DFT results

Pb$_2$Cu$_2$ScCa in #164 by r2SCAN => lattice constant a 4.503 angstrom, unit-cell edge length c 7.595 angstrom, density 7.801 g/cm3, average nearest-neighbor distance ⟨d$_{NN}$⟩ 2.808 angstrom, distance from calcium to the closest atom in its first coordination shell 3.284 angstrom, maximum distance from Ca to its first-shell neighbors 3.797 angstrom
tetragonal yttrium orthophosphate by r2SCAN => lattice constant a 6.891 angstrom, unit-cell edge length c 6.029 angstrom, density 4.265 g/cm3, average nearest-neighbor distance ⟨d$_{NN}$⟩ 1.667 angstrom, average distance from P to its 4 nearest neighbors 1.538 angstrom; vs expt.: a = 6.894, c = 6.052 Å (tetragonal), density 4.277 g/cm³ (xenotime, X-ray cell)